Computed values

The reaction O-Zr(C5H5)(NMe2)2* + H2O → O-Zr(C5H5)(NMe2)(OH)* + HNMe2 (co-reactant's ligand exchange; following O-H* + ZrCp(NMe2)3 → O-Zr(C5H5)(NMe2)2* + HNMe2; the grafted Zr is bonded to one O and one OH of the surface) on a-HfO2 (6.7 OH/nm²) (1.19 nm² cell) was studied in transition-state theory on rev-vdW-DF2//r2SCAN+rVV10 (remark: r2SCAN+rVV10 missed its lab check on barriers; one patch of a glass that a learned potential made), where its log10 of the rate constant of crossing the barrier in s⁻¹ (from the adsorbed state, 300 °C) equals 7.5 and its log10 of the rate constant of crossing the barrier in s⁻¹ (from the adsorbed state, 400 °C) equals 8.1.
Within transition-state theory on RPBE//r2SCAN+rVV10, the reaction BH3 → BH2* + H* (dissociative adsorption) on bare Al(111) (1.10 nm² cell) (remark: r2SCAN+rVV10 missed its lab check on barriers) is found to have a log10 of the rate constant of crossing the barrier in s⁻¹ (from the adsorbed state, 100 °C) of -1.5, a log10 of the rate constant of crossing the barrier in s⁻¹ (from the adsorbed state, 200 °C) of 1.6, a log10 of the rate constant of crossing the barrier in s⁻¹ (from the adsorbed state, 300 °C) of 3.7 and a log10 of the rate constant of crossing the barrier in s⁻¹ (from the adsorbed state, 400 °C) of 5.2.
The reaction Al-N-H* + TiCl4 → Al-N-TiCl3* + HCl (next cycle's ligand exchange; following N-H* + AlMe3 → N-AlMe2* + CH4 and then N-AlMe2* + NH3 → N-AlMe(NH2)* + CH4 and then N-AlMe(NH2)* + NH3 → N-Al(NH2)2* + CH4; the grafted Al is bonded to one N and two NH2 of the surface) on β-Si3N4(0001) with 6.0 NH2 and 6.0 NH per nm² (1.50 nm² cell) was studied in transition-state theory on HSE06-D3(BJ)//r2SCAN+rVV10 (remark: r2SCAN+rVV10 missed its lab check on barriers; the products lie above the transition state), where its log10 of the rate constant of crossing the barrier in s⁻¹ (from the adsorbed state, 100 °C) equals -2.0, its log10 of the rate constant of crossing the barrier in s⁻¹ (from the adsorbed state, 200 °C) equals 1.1, its log10 of the rate constant of crossing the barrier in s⁻¹ (from the adsorbed state, 300 °C) equals 3.2 and its log10 of the rate constant of crossing the barrier in s⁻¹ (from the adsorbed state, 400 °C) equals 4.6.
Within transition-state theory on r2SCAN+rVV10, the reaction H* + H* → H2(g) (recombinative desorption) at two bonded surface atoms (Al-H and As-H) on otherwise uncovered (110) surface of GaAs (1.35 nm² cell) (remark: this method missed its lab check on barriers; a higher saddle may lie on the way) is found to have a log10 of the rate constant of crossing the barrier in s⁻¹ (400 °C) of 4.3, a log10 of the rate constant of crossing the barrier in s⁻¹ (550 °C) of 5.9 and a log10 of the rate constant of crossing the barrier in s⁻¹ (700 °C) of 7.0.
The reaction O-H* + La(iPrCp)3 → O-La(iPrCp)2* + iPrCpH (first ligand exchange) on hydroxylated h-La2O3(0001) with 10.0 OH/nm² (1.20 nm² cell) was studied in transition-state theory on rev-vdW-DF2//r2SCAN+rVV10 (remark: r2SCAN+rVV10 missed its lab check on barriers; a higher saddle may lie on the way; crowded by its periodic images; the products lie above the transition state), where its log10 of the rate constant of crossing the barrier in s⁻¹ (from the adsorbed state, 100 °C) equals 5.9, its log10 of the rate constant of crossing the barrier in s⁻¹ (from the adsorbed state, 200 °C) equals 7.3, its log10 of the rate constant of crossing the barrier in s⁻¹ (from the adsorbed state, 300 °C) equals 8.2 and its log10 of the rate constant of crossing the barrier in s⁻¹ (from the adsorbed state, 400 °C) equals 8.9.
The reaction O-H* + MgCp2 → O-Mg(C5H5)* + CpH (first ligand exchange) on OH-terminated anatase TiO2(001) with 4.7 terminal OH groups per nm² (1.28 nm² cell) was studied in transition-state theory on r2SCAN+rVV10 (remark: this method missed its lab check on barriers; a structure isn't fully relaxed; charge probably enters the slab's conduction band, so it's sensitive to the k-mesh and method), where its log10 of the rate constant of crossing the barrier in s⁻¹ (from the adsorbed state, 100 °C) equals 8.7, its log10 of the rate constant of crossing the barrier in s⁻¹ (from the adsorbed state, 200 °C) equals 9.6, its log10 of the rate constant of crossing the barrier in s⁻¹ (from the adsorbed state, 300 °C) equals 10.2 and its log10 of the rate constant of crossing the barrier in s⁻¹ (from the adsorbed state, 400 °C) equals 10.7.
Within transition-state theory on r2SCAN+rVV10, the reaction SnH2* → Sn* + H2(g) (elimination from an adsorbed fragment; the group's H leaves with one of its own H atoms) bridging neighbouring atoms of two dimers in one row (Ge and Ge) on otherwise hydrogen-covered germanium (001)-(2×1) surface (2.56 nm² cell) (remark: not checked against measurements) is found to have a log10 of the rate constant of crossing the barrier in s⁻¹ (300 °C) of 0.3, a log10 of the rate constant of crossing the barrier in s⁻¹ (400 °C) of 2.3 and a log10 of the rate constant of crossing the barrier in s⁻¹ (500 °C) of 3.7.
Within transition-state theory on RPBE//r2SCAN+rVV10, the etch step (*Si)2(*SiF)SiF → the surface without it + SiF2(g) (SiF2 leaving, with its neighbour's F; doped with As; As in place of a subsurface Si, two bonds from the site) on F-Si(100) surface (2×1, 1 F on each dimer atom) (1.18 nm² cell) (remark: r2SCAN+rVV10 missed its lab check on barriers; a state is metallic, and so sensitive to the k-mesh; for the first to leave a perfect terrace; for very heavy doping, and the dopant's effect is uncertain by about 0.1 eV; the saddle may be that of another motion) is found to have a log10 of the rate constant of crossing the barrier in s⁻¹ (25 °C) of -38.7, a log10 of the rate constant of crossing the barrier in s⁻¹ (250 °C) of -15.2 and a log10 of the rate constant of crossing the barrier in s⁻¹ (600 °C) of -2.6.
The reaction C (second layer) + Si (top layer) → C (top layer) + Si (second layer) (direct exchange between the top two layers; the two bonded atoms swap places directly, with no adatom or vacancy to help) on clean Si(001)-2×1 with +1.5% in-plane biaxial strain (2.44 nm² cell) was studied in transition-state theory on HSE06-D3(BJ)//r2SCAN+rVV10 (remark: not checked against measurements; its electronic state is in doubt; the reference surface relaxed to a lower form; this method's largest rise lies between other states), where its log10 of the rate constant of crossing the barrier in s⁻¹ (400 °C) equals 1.4, its log10 of the rate constant of crossing the barrier in s⁻¹ (600 °C) equals 4.1, its log10 of the rate constant of crossing the barrier in s⁻¹ (800 °C) equals 5.8 and its log10 of the rate constant of crossing the barrier in s⁻¹ (1000 °C) equals 7.0.
The reaction O-SiH2(NEt2)* + N2H4 → O-SiH2(NHNH2)* + HNEt2 (co-reactant's ligand exchange; following O-H* + SiH2(NEt2)2 → O-SiH2(NEt2)* + HNEt2; the grafted Si is bonded to one O of the surface) on α-cristobalite SiO2(101) surface with 4.9 single silanol groups/nm² (1.63 nm² cell) was studied in transition-state theory on r2SCAN+rVV10 (remark: this method missed its lab check on barriers; a higher saddle may lie on the way; the products lie above the transition state), where its log10 of the rate constant of crossing the barrier in s⁻¹ (from the adsorbed state, 300 °C) equals 5.4 and its log10 of the rate constant of crossing the barrier in s⁻¹ (from the adsorbed state, 400 °C) equals 6.3.
Within transition-state theory on r2SCAN+rVV10, the etch step *RuO3 + *O → RuO4(g) (the Ru is an adatom, and takes O from the terrace) on Ru(10-10) with a terrace O coverage of 1.1 nm⁻² (0.92 nm² cell) (remark: not checked against measurements; a higher saddle may lie on the way; r2SCAN+rVV10's magnetism here may be an artefact; the products lie above the transition state; the saddle may be that of another motion) is found to have a log10 of the rate constant of crossing the barrier in s⁻¹ (25 °C) of 1.4, a log10 of the rate constant of crossing the barrier in s⁻¹ (250 °C) of 6.3 and a log10 of the rate constant of crossing the barrier in s⁻¹ (600 °C) of 8.9.
Within transition-state theory on HSE06-D3(BJ)//r2SCAN+rVV10, the reaction O-H* + Zn(iPr)2 → O-Zn(iPr)* + C3H8 (first ligand exchange) on hydroxylated wurtzite ZnO(0001) with 5.6 bridging OH/nm² (1.08 nm² cell) (remark: r2SCAN+rVV10 missed its lab check on barriers; a barrierless path may exist; a lower path may exist; the polar slab has an unscreened field) is found to have a log10 of the rate constant of crossing the barrier in s⁻¹ (from the adsorbed state, 100 °C) of 6.5, a log10 of the rate constant of crossing the barrier in s⁻¹ (from the adsorbed state, 200 °C) of 7.8, a log10 of the rate constant of crossing the barrier in s⁻¹ (from the adsorbed state, 300 °C) of 8.7 and a log10 of the rate constant of crossing the barrier in s⁻¹ (from the adsorbed state, 400 °C) of 9.3.
The reaction Ga(C2H5)2* → GaC2H5* + H* + C2H4(g) (β-hydride elimination; the group's β H atom goes to a surface In atom that is bonded to its site) at two bonded surface atoms (In-H and P-Ga(C2H5)2) on otherwise clean InP(110) (1.47 nm² cell) was studied in transition-state theory on ωB97M-V//r2SCAN+rVV10 (remark: not checked against measurements; the products lie above the transition state; this method's largest rise lies between other states), where its log10 of the rate constant of crossing the barrier in s⁻¹ (from the start of the path, 400 °C) equals -0.3, its log10 of the rate constant of crossing the barrier in s⁻¹ (from the start of the path, 550 °C) equals 2.2 and its log10 of the rate constant of crossing the barrier in s⁻¹ (from the start of the path, 700 °C) equals 3.9.
Within transition-state theory on rev-vdW-DF2//r2SCAN+rVV10, the etch step *Pd + *Br → PdBr(g) (the Pd is an adatom, and takes Br from the terrace) on Pd(111) with a terrace Br coverage of 1.0 nm⁻² (1.05 nm² cell) (remark: not checked against measurements; a higher saddle may lie on the way; its electronic state is in doubt; the products lie above the transition state) is found to have a log10 of the rate constant of crossing the barrier in s⁻¹ (25 °C) of 10.0, a log10 of the rate constant of crossing the barrier in s⁻¹ (250 °C) of 11.0 and a log10 of the rate constant of crossing the barrier in s⁻¹ (600 °C) of 11.6.
The reaction O-H* + O-La(OH)2* → (O)2La(OH)* + H2O (condensation; following O-H* + LaCp3 → O-La(C5H5)2* + CpH and then O-La(C5H5)2* + H2O → O-La(C5H5)(OH)* + CpH and then O-La(C5H5)(OH)* + H2O → O-La(OH)2* + CpH; the grafted La is bonded to one O and two OH of the surface) on hydroxylated α-Al2O3 (0001) with a bridging OH density of 15.3 nm⁻² (1.37 nm² cell) was studied in transition-state theory on rev-vdW-DF2//r2SCAN+rVV10 (remark: not checked against measurements; the products lie above the transition state), where its log10 of the rate constant of crossing the barrier in s⁻¹ (100 °C) equals 5.5, its log10 of the rate constant of crossing the barrier in s⁻¹ (200 °C) equals 7.0, its log10 of the rate constant of crossing the barrier in s⁻¹ (300 °C) equals 7.9 and its log10 of the rate constant of crossing the barrier in s⁻¹ (400 °C) equals 8.6.
Within transition-state theory on rev-vdW-DF2//r2SCAN+rVV10, the etch step (*Ge)2(*SiF)GeF + HF(g) → (*Ge)2GeF2 + *SiHF (HF breaking the Ge-Si dimer bond) on Si0.5Ge0.5(100)-(2×1) with its dimer atoms each bearing one F (1.22 nm² cell) (remark: r2SCAN+rVV10 missed its lab check on barriers; one random arrangement of the alloy) is found to have a log10 of the rate constant of crossing the barrier in s⁻¹ (from the adsorbed state, 25 °C) of -12.0, a log10 of the rate constant of crossing the barrier in s⁻¹ (from the adsorbed state, 250 °C) of -1.3 and a log10 of the rate constant of crossing the barrier in s⁻¹ (from the adsorbed state, 600 °C) of 4.4.
The reaction GaCl3(g) → GaCl2* + Cl* (dissociative adsorption; GaCl2 goes to the In adatom and Cl to the N rest atom) at an adatom and the nearest rest atom (bare In and bare N) on clean In-adatom InN(000-1)-(2×2) surface (1.30 nm² cell) was studied in transition-state theory on rev-vdW-DF2//r2SCAN+rVV10 (remark: r2SCAN+rVV10 missed its lab check on barriers; a higher saddle may lie on the way; a spin crossing wasn't calculated), where its log10 of the rate constant of crossing the barrier in s⁻¹ (from the adsorbed state, 400 °C) equals -11.0, its log10 of the rate constant of crossing the barrier in s⁻¹ (from the adsorbed state, 550 °C) equals -6.4 and its log10 of the rate constant of crossing the barrier in s⁻¹ (from the adsorbed state, 700 °C) equals -3.2.
Within transition-state theory on HSE06-D3(BJ)//r2SCAN+rVV10 with a ωB97M-V cluster correction, the reaction NH2* → NH* + H* (decomposition of an adsorbed fragment; the group's H moves to a surface C atom that is two bonds from its site) at two neighbouring top atoms (C-NH2 and bare C) on otherwise H-covered diamond(111) (0.88 nm² cell) (remark: r2SCAN+rVV10 missed its lab check on barriers) is found to have a log10 of the rate constant of crossing the barrier in s⁻¹ (700 °C) of 5.5, a log10 of the rate constant of crossing the barrier in s⁻¹ (900 °C) of 6.8 and a log10 of the rate constant of crossing the barrier in s⁻¹ (1100 °C) of 7.7.
The ligand transfer F* + AlCl(CH3)2 → Cl* + AlF(CH3)2, which hands Cl to a top Zr atom (originally bonded to 6 F) on a-ZrF4 (1.39 nm² cell) was studied in transition-state theory on r2SCAN+rVV10 (remark: this method missed its lab check on barriers; a higher saddle may lie on the way; a lower path may exist; one site of one small amorphous model; the products lie above the transition state), where its log10 of the rate constant of crossing the barrier in s⁻¹ (from the adsorbed state, 150 °C) equals 7.3, its log10 of the rate constant of crossing the barrier in s⁻¹ (from the adsorbed state, 250 °C) equals 8.5 and its log10 of the rate constant of crossing the barrier in s⁻¹ (from the adsorbed state, 350 °C) equals 9.4.
The reaction AlCl3(g) → AlCl2* + Cl* (dissociative adsorption; AlCl2 goes to the N atom and Cl to the Ga atom) at two top atoms that face each other across a trough (bare Ga and bare N) on clean GaN(10-10) (1.32 nm² cell) was studied in transition-state theory on r2SCAN+rVV10 (remark: this method missed its lab check on barriers), where its log10 of the rate constant of crossing the barrier in s⁻¹ (from the adsorbed state, 700 °C) equals 10.9, its log10 of the rate constant of crossing the barrier in s⁻¹ (from the adsorbed state, 900 °C) equals 11.1 and its log10 of the rate constant of crossing the barrier in s⁻¹ (from the adsorbed state, 1100 °C) equals 11.3.
Within transition-state theory on HSE06-D3(BJ)//r2SCAN+rVV10, the reaction C(CH3)3* → H* + CH2C(CH3)2(g) (β-hydride elimination; the group's β H atom goes to a surface Ga atom that is two bonds from its site) at the two atoms of one dimer (Ga-C(CH3)3 and bare As) on otherwise clean GaAs(001)-c(4×4)α (the dimer is the middle one of its block, 1.28 nm² cell) (remark: not checked against measurements; its electronic state is in doubt) is found to have a log10 of the rate constant of crossing the barrier in s⁻¹ (400 °C) of 0.0, a log10 of the rate constant of crossing the barrier in s⁻¹ (550 °C) of 2.4 and a log10 of the rate constant of crossing the barrier in s⁻¹ (700 °C) of 4.1.
The reaction O-H* + Ti(NMe2)4 → O-Ti(NMe2)3* + HNMe2 (first ligand exchange) on hydroxylated (111) surface of bixbyite-type In2O3, bearing 3.4 bridging OH groups per square nanometre (1.78 nm² cell) was studied in transition-state theory on rev-vdW-DF2//r2SCAN+rVV10 (remark: r2SCAN+rVV10 missed its lab check on barriers; a barrierless path may exist; a lower path may exist; other bonds change too), where its log10 of the rate constant of crossing the barrier in s⁻¹ (from the adsorbed state, 100 °C) equals 10.5, its log10 of the rate constant of crossing the barrier in s⁻¹ (from the adsorbed state, 200 °C) equals 11.0, its log10 of the rate constant of crossing the barrier in s⁻¹ (from the adsorbed state, 300 °C) equals 11.3 and its log10 of the rate constant of crossing the barrier in s⁻¹ (from the adsorbed state, 400 °C) equals 11.6.